Simulation summary

[r2SCAN meta-GGA] Nb4Mn4Ru4AlGa3 [P-43m, no. 215] (remark: doubtful: it includes the strain energy of another functional's geometry): mixing energy relative to NbMnRuGa and NbMnRuAl in the F-43m structure = -1.229 meV/atom
[OFR2] Nb4Mn4Ru4Al3Ga [P-43m, no. 215] (remark: doubtful: it includes the strain energy of another functional's geometry): mixing energy relative to NbMnRuGa and NbMnRuAl in the F-43m structure = -1.077 meV/atom